First-principles data

formula & symmetry & case & theory & remark & result \\
\hline
K2AlH5 & P4/mmm & - & DFT-PBEsol & - & hole mass (harmonic mean over directions) 0.834 m_e; shear modulus (Hill average) 15.98 GPa; Young's modulus (Hill average) 38.51 GPa; elastic constant C11 44.13 GPa; elastic constant C12 1.53 GPa \\
Cd$_{2}$AuAg$_{3}$Ge$_{2}$S$_{4}$Se$_{4}$ & C2, No. 5 & - & WC & - & computed smallest direct gap 0.407 eV \\
CoTa$_{4}$W$_{5}$ & P4/mmm, No. 123 & - & PBEsol+DMFT & - & largest lasting moment of a d shell in the paramagnet 0.862 μB; largest instantaneous moment of a d shell 1.626 μB; mass enhancement of the quasiparticles 1.683 \\
C5H4N2O3Te2 & P-1 & - & r²SCAN+D3(BJ)-ATM & doubtful & hole mass (harmonic mean over directions) 2.393 m_e \\
W$_{2}$CrTa$_{3}$C$_{3}$ & P3m1, No. 156 & - & MACE-MPA-0 (machine-learned potential) & - & bulk modulus 286 GPa \\
I$_{2}$Br & C2, No. 5 & -0.5% uniaxial strain along [100] & r²SCAN+D3(BJ) & - & volume 40 Å³/atom \\
TiCo$_{6}$Si$_{4}$ & P-6m2, No. 187 & at 8 GPa & DFT (r2SCAN) & - & change in volume -3.202 % \\
PbI$_{2}$ & - & sheet, +0.5% biaxial strain in its plane & DFT (LDA) & - & ionization potential 6.4 eV \\
CoRhMnGe & F-43m, No. 216 & -2% uniaxial strain along [111] & DFT-PBEsol & - & volume 12 Å³/atom \\
Be$_{2}$Mg$_{2}$S$_{3}$Te & Pmmm, No. 47 & - & r²SCAN+rVV10 & doubtful: it includes the strain energy of another functional's geometry & formation energy -0.9 eV/atom \\
In$_{3}$Rh$_{2}$Ru & P4/mmm, No. 123 & - & optPBE-vdW & - & formation energy -0.2 eV/atom \\
NiCoFe$_{5}$ & Cm, No. 8 & - & DFT (LDA) & - & magnetic moment 2.2 μB/atom \\